protonolysis channel of the gas-phase MoCl5 + CH3CH(CH3)OH reaction leading to Mo(CH3CH(CH3)O)Cl4 + HCl / ωB97M-V//ωB97X-D3(BJ) (remark: this method missed its lab check on activation energies) / activation enthalpy at 298 K (from separated reactants, doublet path): -10.3 kJ/mol
gas-phase reaction SiH2(NMe2)2 + HF → SiHF(NMe2)2 + H2 / ωB97M(2)//PBE0-D3(BJ) (remark: not checked against measurements; the barrier from the reactants' complex may be much higher) / activation enthalpy at 298 K (one step, from separated reactants): 101.0 kJ/mol
the gas-phase reaction Pt(CH3)2(cod) → Pt(cyclo[CH2CH2CHCHCH2CHCHCH])(CH3) + CH4, cod: 1,5-cyclooctadiene / ωB97M(2)//PBE0-D3(BJ) (remark: the same calculation in ωB97M-V missed its lab check on main-group barriers; a bond opens before this saddle, over an unknown barrier) / activation enthalpy at 298 K (one step): 232.7 kJ/mol
the gas-phase silylation TaF5 + SiHCl3 → Ta(SiCl3)F4 + HF / PW6B95-D3(BJ)//ωB97X-D3(BJ) (remark: not checked against measurements; the saddle lies below the separated products) / activation enthalpy at 298 K (from separated reactants, singlet path): 164.1 kJ/mol
gas-phase oxidative addition Rh(C2H4)Cp + H2O → RhH(C2H4)Cp(OH) / ωB97M-V//ωB97X-D3(BJ) (remark: this method missed its lab check on activation energies) / activation enthalpy at 298 K (from separated reactants, singlet path): 35.4 kJ/mol
bimolecular gas-phase addition step SiH4 + MoO2F2 → MoO(SiH3)(OH)F2 / r2SCAN-D4//ωB97X-D3(BJ) (remark: not checked against measurements) / activation enthalpy at 298 K (from separated reactants, singlet path): 150.8 kJ/mol
gas-phase reaction SnCl2 + H2O → SnCl(OH) + HCl / ωB97M-V (remark: not checked against measurements; the saddle lies below the separated products; the barrier from the reactants' complex may be much higher) / activation enthalpy at 298 K (one step, from separated reactants): 24.2 kJ/mol / Gibbs energy of activation at 298 K and 1 bar (one step, from separated reactants): 66 kJ/mol / Gibbs energy of activation at 500 K and 1 bar (one step, from separated reactants): 95 kJ/mol / Gibbs energy of activation at 700 K and 1 bar (one step, from separated reactants): 124 kJ/mol / activation entropy at 298 K and 1 bar (one step, from separated reactants): -140 J/(mol K)
gas-phase reaction HfI4 + Si(OH)2(OSiH3)2 → Hf(OSi(OH)(OSiH3)2)I3 + HI, second reactant: a molecular model of a geminal silanol; surface modeled: silica / PW6B95-D3(BJ)//ωB97X-D3(BJ) (remark: not checked against measurements; the saddle lies below the separated products; another of the model's groups binds in the highest saddle, which may lie too low) / activation enthalpy at 298 K (from separated reactants, singlet path): -30.8 kJ/mol
gas-phase reaction Al(iBu)3 → AlH(iBu)2 + Me2C=CH2 / ωB97M-V//PBE0-D3(BJ) (remark: this method missed its lab check; the saddle lies below the separated products) / activation enthalpy at 298 K (one step): 106.8 kJ/mol / Gibbs energy of activation at 298 K and 1 bar (one step): 107 kJ/mol / Gibbs energy of activation at 500 K and 1 bar (one step): 105 kJ/mol / Gibbs energy of activation at 700 K and 1 bar (one step): 104 kJ/mol
gas-phase reaction SiHMe(OEt)2 → SiMe(OEt) + EtOH / ωB97M-V//PBE0-D3(BJ) (remark: not checked against measurements) / activation enthalpy at 298 K (one step): 324.6 kJ/mol / Gibbs energy of activation at 298 K and 1 bar (one step): 325 kJ/mol / Gibbs energy of activation at 500 K and 1 bar (one step): 325 kJ/mol / Gibbs energy of activation at 700 K and 1 bar (one step): 325 kJ/mol
gas-phase reaction Ta(iBu)F4 → TaHF4 + Me2C=CH2 / r2SCAN-D4//PBE0-D3(BJ) (remark: not checked against measurements; the saddle lies below the separated products) / activation enthalpy at 298 K (one step): 108.6 kJ/mol
the gas-phase reaction SiH3(NHEt) → SiH4 + HN=CHMe / CCSD(T)//PBE0-D3(BJ) (remark: not checked against measurements) / activation enthalpy at 298 K (one step): 320.5 kJ/mol